{"formula": "tetragonal Al2 Cu1 Pt1 Ru2", "sg": "P4/mmm, #123", "xc": "HSE06", "density of states within about 0.4 eV of the Fermi level [states/eV per atom]": 0.646}
{"formula": "monoclinic Pd8 Pt1 Sr3", "sg": "C2/m, #12", "case": "cadmium substitutional on palladium (Cd(Pd)) (7-fold site), 1 in 24", "xc": "OFR2", "density of states within about 0.4 eV of the Fermi level [states/eV per atom]": 0.611}
{"formula": "tetragonal Al6 Au1 Ba1", "sg": "P4/mmm, #123", "case": "neutral gold-on-aluminum antisite (Au(Al)) (5-fold site), 32-atom cell", "xc": "WC", "density of states within about 0.4 eV of the Fermi level [states/eV per atom]": 0.273}
{"formula": "MgCu4Sn-type MgLaNi4", "xc": "PBEsol", "density of states within about 0.4 eV of the Fermi level [states/eV per atom]": 0.859}
{"formula": "Ba3InO", "sg": "Pm-3m", "case": "N substituting for O, 25% N", "xc": "r²SCAN+D3(BJ)-ATM", "density of states within about 0.4 eV of the Fermi level [states/eV per atom]": 0.761}
{"formula": "tetragonal Sn1 Te4 Y5", "sg": "I4/m, #87", "case": "neutral vacant tellurium site (Va(Te)), 30-atom cell", "xc": "HSE06", "density of states within about 0.4 eV of the Fermi level [states/eV per atom]": 0.431}
{"formula": "orthorhombic Ba2 Cu1 Ge1 Si2", "sg": "Fmmm, #69", "case": "neutral vacant germanium site (Va(Ge)), 24-atom cell", "xc": "PBEsol", "density of states within about 0.4 eV of the Fermi level [states/eV per atom]": 0.467}
{"formula": "monoclinic N12 Nb5 Ta3", "sg": "Pm, #6", "xc": "r²SCAN", "remark": "doubtful: the cells may differ in a second way, such as a distortion that only some of them made, so their differences needn't come from the stated change", "density of states within about 0.4 eV of the Fermi level [states/eV per atom]": 0.217, "energy of mixing from Ta2N3 and Nb2N3 in the Pnma structure [meV/atom]": -7.492}
{"formula": "tetragonal C2 N3 Nb2 Ti3", "sg": "I4/mmm, #139", "xc": "r²SCAN", "density of states within about 0.4 eV of the Fermi level [states/eV per atom]": 0.380}
{"formula": "Sr4Mg4Ga3Sn", "sg": "Pm", "xc": "PBEsol", "density of states within about 0.4 eV of the Fermi level [states/eV per atom]": 0.614, "energy of mixing from SrMgSn and SrMgGa in the Pnma structure [meV/atom]": 5.101}
{"formula": "tetragonal Al4 Co3 Ni1", "sg": "P4/mmm, #123", "case": "neutral vacant aluminum site (Va(Al)) (next to 8 Co), 32-atom cell", "xc": "OFR2", "density of states within about 0.4 eV of the Fermi level [states/eV per atom]": 0.473, "spin polarisation near the Fermi level [%]": 9.32, "largest spin moment on one atom [μB]": 0.254}
{"formula": "KLiHgF6", "sg": "P312", "case": "neutral He interstitial, 27-atom cell", "xc": "HSE06", "remark": "doubtful: the average over energy may be far from the value at the Fermi level itself, and can even change the other way", "density of states within about 0.4 eV of the Fermi level [states/eV per atom]": 0.549}
{"formula": "hexagonal Mo1 Nb1 Se8 Ta2", "sg": "P-6m2, #187", "case": "vanadium substitutional on niobium, 1 in 4", "xc": "r²SCAN", "density of states within about 0.4 eV of the Fermi level [states/eV per atom]": 0.287, "spin polarisation near the Fermi level [%]": -22.09, "net spin moment of the cell [μB]": 9.717, "largest spin moment on one atom [μB]": 1.540}
{"formula": "tetragonal Al3 Cu2 Ni1", "sg": "P4/mmm, #123", "xc": "r²SCAN", "density of states within about 0.4 eV of the Fermi level [states/eV per atom]": 0.202}
{"formula": "tetragonal Ag2 Ba2 Sr1", "sg": "P4/mbm, #127", "case": "neutral strontium-on-barium antisite (Sr(Ba)), 30-atom cell", "xc": "HSE06", "density of states within about 0.4 eV of the Fermi level [states/eV per atom]": 0.636}
{"formula": "tetragonal In5 La1 Ru1", "sg": "P4/mmm, #123", "case": "neutral interstitial ruthenium (Ru(i)), 28-atom cell", "xc": "PBEsol", "density of states within about 0.4 eV of the Fermi level [states/eV per atom]": 0.492}